DFT results

Calculations on the reaction AlMe2(OiPr) → AlMe(OiPr)* + Me* (AlMe2(OiPr) = isopropoxodimethylaluminium) at a full inhibitor layer of bis(dimethylamino)dimethylsilane (bound by SiMe2(NMe2)2 → SiC6H17N2* + ½ H2; 1.9 per nm²), less one molecule per cell, on bare ruthenium(0001) (1.57 nm² cell) with rev-vdW-DF2//r2SCAN+rVV10 (remark: not checked against measurements; from a constrained structure, not a true saddle) yield a transition-state level, with the zero of energy at the separated reactants of -1.92 eV and an activation energy from the adsorbed state of 0.02 eV.
Calculations on the reaction Si-O + HF → Si-F + H-O of one molecule with one Si-O bond in amorphous SiO2 (at one 1.62 Å bond picked for a low transition state, with the attacked Si bonded to 4 O, and the leaving O to 2 Si at an angle of 128° to the bond) with rev-vdW-DF2 on r2SCAN+rVV10 geometries (remark: barely checked against measurements; a learned potential made the glass; probably about 0.2 eV too low, to judge by coupled cluster on molecules; the highest of 2 saddles) yield a barrier height ΔE‡ relative to the infinitely separated molecule and glass of 0.46 eV and a ΔE‡ relative to the molecule's lowest minimum beside the bond of 0.81 eV.
Calculations on the reaction [C6H13S]* + MoO2Cl2 → Cl* + [C6H13S]MoO2Cl at a full inhibitor layer of hexanethiol (bound by HexSH + OH* → C6H13S* + H2O; 4.5 per nm²), less one molecule per cell, on a-Al2O3 with an OH site density of 7.2 sites/nm² (1.11 nm² cell) with rev-vdW-DF2//r2SCAN+rVV10 (remark: not checked against measurements; from a constrained structure, not a true saddle; one patch of a glass that a learned potential made; the products lie above the transition state; the slab has a lower form; the top may be a constrained point on the way into the layer) yield a transition-state level, with the zero of energy at the separated reactants of 0.19 eV.
Calculations on the reaction HfCp2Me2 → Hf(C5H5)2Me* + Me* (HfCp2Me2 = bis(cyclopentadienyl)dimethylhafnium) at a full inhibitor layer of (dimethylamino)trimethylsilane (bound by SiMe3(NMe2) → SiC5H14N* + ½ H2; 2.0 per nm²) on bare tungsten(110) (1.48 nm² cell) with optB88-vdW//r2SCAN+rVV10 (remark: not checked against measurements; the inhibitors move aside, over an unknown barrier) yield a transition-state level, with the zero of energy at the separated reactants of 1.09 eV, an activation energy from the adsorbed state of 1.91 eV and a change in transition-state energy on inhibition, inhibited minus uninhibited, most favourable site on each surface of 2.65 eV.